DFT results

## GeTe (P4/m)
r²SCAN results
computed band gap: 0.00 eV
experiment: GeTe (amorphous): optical gap = 0.5 eV (300 K, photon energy where absorption coefficient is 100 cm-1, optical absorption)